Simulation summary

At the HSE06 level, the Hf self-interstitial (Hfᵢ) in baddeleyite-type hafnium oxide (μ_tot(q = +2) = 0 μB, μ_tot(q = +1) = 1 μB) (remark: a lower electronic state was found; such values missed their lab check) shows an emission bandwidth at 0 K for electron capture by a center of charge +2 of 0.44 eV.